With optB88-vdW//rev-vdW-DF2, we obtain for CH3O(ads) on Cl-precovered Mo(110) with an Cl areal density of 5.3 × 10^14 cm⁻² (1.12 nm² cell) (remark: the same calculation in rev-vdW-DF2 missed its lab check on clean surfaces) a ΔE_form with CH4, H2O and H2 gases as the energy reference of -0.22 eV and a weakening of adsorption relative to the clean surface (positive if weaker) of 0.41 eV.

Calculations on interstitial Zn near the interface of amorphous Al2O3 on amorphous InGa3Zn2O8 (0.7 Å into the amorphous InGa3Zn2O8 from interface 2, bonded to 4 O at charge +2, Fermi level at the VBM of amorphous InGa3Zn2O8, against hcp Zn) with r2SCAN (remark: one site in one model; includes a wider rearrangement of the stack; not checked against measurements) yield a defect formation energy in charge state +2 of -3.41 eV.

With r2SCAN, we obtain for interstitial C near the interface of SiO2 on 4H-SiC(11-20) (4.6 Å into the amorphous SiO2 from interface 2, bonded to 1 O + 1 Si at charge +2, bonded to 1 O + 2 Si at charge -2, Fermi level at the VBM of 4H-SiC, against graphite) (remark: one site in one model; includes a wider rearrangement of the stack; not checked against measurements) a defect formation energy in charge state +1 of 4.61 eV and a defect formation energy in charge state 0 of 4.72 eV.

Calculations on CH3CCH3 on Al/Cu-terminated η2-CuAl(001) (axis setting b < c < a) with r²SCAN+rVV10//rev-vdW-DF2 (remark: the same calculation in rev-vdW-DF2 missed its lab check) yield a formation energy ΔEf with respect to gaseous CH4 and H2 of 2.51 eV.

With r2SCAN, we obtain for Mg on In's site near the interface of amorphous HfO2 on amorphous In3GaZn2O8 (1.1 Å into the amorphous In3GaZn2O8 from interface 2, at a site bonded to 6 O, Fermi level at the VBM of amorphous In3GaZn2O8, against hcp Mg and tetragonal In) (remark: one site in one model; not converged with the cell's size; not checked against measurements) a defect formation energy in charge state +1 of -1.11 eV and a defect formation energy in charge state 0 of -0.49 eV.

Calculations on H/NiSi2(111) (adatom, Si-terminated surface, preadsorbed Ni at 13.0 nm⁻²) (1.15 nm² cell) with r²SCAN+rVV10//rev-vdW-DF2 (remark: the same calculation in rev-vdW-DF2 missed its lab check on clean surfaces) yield a ΔE_form, H2(g) reference of -0.29 eV and a weakening of adsorption relative to the clean surface (positive if weaker) of 0.13 eV.

With optB88-vdW//rev-vdW-DF2, we obtain for SiHI2 adsorbed on Si-terminated TaSi2(10-12) precovered with 11.8 Si per nm² (1.53 nm² cell) (remark: the same calculation in rev-vdW-DF2 missed its lab check on clean surfaces) a ΔE_form with HI, SiH4 and H2 gases as the energy reference of -2.69 eV.

Calculations on atomic carbon on the silicon-terminated (112) face of tetragonal WSi2 precovered with oxygen at 12.1 atoms/nm² (1.24 nm² cell) with optB88-vdW//rev-vdW-DF2 (remark: the same calculation in rev-vdW-DF2 missed its lab check on clean surfaces; the surface itself rearranges; the layer rearranges into a higher form than its reference, and a lower one may exist; may include a further rebuilding of the surface) yield a formation energy ΔEf with respect to gaseous CH4 and H2 of 2.21 eV and a weakening of adsorption relative to the clean surface (positive if weaker) of 0.12 eV.

Calculations on atomic H adsorbed on Rh(211) precovered with 2.2 (EtCp) per nm² (1.78 nm² cell) with rev-vdW-DF2 (remark: this method missed its lab check on clean surfaces; the search may have missed a lower arrangement of the layer) yield a ΔE_form, H2(g) reference of -0.50 eV.

With rev-vdW-DF2, we obtain for SiH3SiHSiH3 adsorbed on Ru/Si-terminated CsCl-type RuSi(110) precovered with 3.1 PF3 per nm² (0.97 nm² cell) (remark: this method missed its lab check on clean surfaces; an adsorbate has partly split; an adsorbed state may be short-lived) a formation energy ΔEf with respect to gaseous SiH4 and H2 of -2.00 eV.

With r²SCAN+rVV10//rev-vdW-DF2, we obtain for SiH2Cl adsorbed on the Ni/Si-terminated (111) surface of NiSi precovered with 1.9 dmap per nm² (1.54 nm² cell, dmap: 1-dimethylamino-2-propoxide) (remark: the same calculation in rev-vdW-DF2 missed its lab check on clean surfaces; the layer has a lower arrangement that the search missed) a ΔE_form with SiH4, HCl and H2 gases as the energy reference of -1.79 eV.

With RPBE//rev-vdW-DF2, we obtain for Ir(cyclo[C(CH2)CHCHCHCH])/Ir(100) (remark: the same calculation in rev-vdW-DF2 missed its lab check; an adsorbate's ring lies on the surface, and has nearly left its metal) an E_form (ref. Ir(s), CH4(g), H2(g)) of 6.50 eV.

Calculations on the Al(CH3) adsorbate on the RhAl(110) slab with mixed Al–Rh termination and a pre-existing P adlayer of 5.9 atoms/nm² (1.01 nm² cell) with optB88-vdW//rev-vdW-DF2 (remark: the same calculation in rev-vdW-DF2 missed its lab check on clean surfaces; the surface itself rearranges) yield an E_form (ref. Al(s), CH4(g), H2(g)) of -1.10 eV and a weakening of adsorption relative to the clean surface (positive if weaker) of -0.06 eV.

Calculations on NH2 adsorbed on Ru(0001) with a precoverage of 5.9 C2H5 nm⁻² (1.02 nm² cell) with optB88-vdW//rev-vdW-DF2 (remark: the same calculation in rev-vdW-DF2 missed its lab check on clean surfaces) yield a formation energy ΔEf with respect to gaseous NH3 and H2 of -0.15 eV and a weakening of adsorption relative to the clean surface (positive if weaker) of 0.59 eV.

With HISS, we obtain for a Si monovacancy near the interface between SiO2 and Si(111) (4.0 Å into the Si from interface 1, at a site bonded to 4 Si, Fermi level at the VBM of Si, against Si) (remark: one site in one model; not checked against measurements) a defect formation energy in charge state 0 of 4.59 eV.

With rev-vdW-DF2, we obtain for adsorbed SiHI2 on the mixed Co/Si-terminated (100) surface of CoSi with an ethylcyclopentadienyl (EtCp) precoverage of 1.9 per nm² (1.56 nm² cell) (remark: this method missed its lab check on clean surfaces) a ΔE_form with HI, SiH4 and H2 gases as the energy reference of -3.47 eV.

With rev-vdW-DF2, we obtain for Cu(P(CH3)3)Cp adsorbed on Al-terminated θ-CuAl2(001) precovered with 2.7 CH3CH(CH2)CH3 per nm² (1.83 nm² cell) (remark: this method missed its lab check on clean surfaces; the search may have missed a lower arrangement of the layer) a formation energy (against Cu(P(CH3)3)Cp(g)) of -1.83 eV and a weakening of adsorption relative to the clean surface (positive if weaker) of -0.07 eV.

Calculations on substitutional Hf_Si near the interface of HfO2 with an Si(001) substrate (1.3 Å into the Si from interface 2, the lower (001) face of Si against HfO2, at a site bonded to 4 Si, Fermi level at the VBM of Si, against hcp Hf and Si) with HISS (remark: one site in one model; includes a wider rearrangement of the stack; not converged with the cell's size; its depth differs with its charge; a hybrid's energy for a metal is a doubtful reference; not checked against measurements) yield a defect formation energy in charge state +2 of 0.69 eV.

With HSE06, we obtain for an O vacancy near the interface of SiO2 on Si3N4 (model 2) (4.2 Å into the amorphous SiO2 from interface 1, at a site bonded to 2 Si, Fermi level at the VBM of amorphous Si3N4, against O2 molecules) (remark: one site in one model; not checked against measurements) a defect formation energy in charge state +2 of 6.41 eV, a defect formation energy in charge state +1 of 7.63 eV and a defect formation energy in charge state 0 of 5.38 eV.

With HISS, we obtain for P substituting for In near the interface of Al2O3 with In-terminated InP(001) (3.0 Å into the InP from interface 1, the upper cation-terminated (001) face of InP against Al2O3, at a site bonded to 4 P, Fermi level at the VBM of InP, against black P and tetragonal In) (remark: one site in one model; includes a wider rearrangement of the stack; not converged with the cell's size; a hybrid's energy for a metal is a doubtful reference; not checked against measurements) a defect formation energy in charge state 0 of 2.42 eV.

Calculations on Al(iPr-amd) adsorbed on Al-terminated NiAl(100) (iPr-amd: N,N'-diisopropylacetamidinate) with r²SCAN+rVV10//rev-vdW-DF2 (remark: the same calculation in rev-vdW-DF2 missed its lab check) yield an energy of formation from Al(s), CH4(g), NH3(g) and H2(g) of 4.90 eV.

Calculations on interstitial hydrogen close to the interface of amorphous Al2O3 with the (001) face of In2O3 in the bixbyite structure (1.2 Å into the amorphous Al2O3 from interface 1, bonded to 1 O at charge +1, bonded to 2 In at charge -1, Fermi level at the VBM of bixbyite In2O3, against H2 molecules) with r2SCAN (remark: one site in one model; not checked against measurements) yield a defect formation energy in charge state +1 of -2.61 eV and a defect formation energy in charge state 0 of 2.25 eV.

Calculations on an O vacancy near the a-Al2O3/monolayer-MoS2 interface (1.5 Å into the amorphous Al2O3 from interface 1, at a site bonded to 3 Al, Fermi level at the VBM of monolayer MoS2, against O2 molecules) with HISS (remark: one site in one model; includes a wider rearrangement of the stack; not converged with the cell's size; a lower structure may be missing; not checked against measurements) yield a defect formation energy in charge state +2 of 0.29 eV.

Calculations on Al(C2H5) adsorbed on Al-terminated D023-ZrAl3(110) with rev-vdW-DF2 (remark: this method missed its lab check) yield an E_form (ref. Al(s), CH4(g), H2(g)) of 0.85 eV.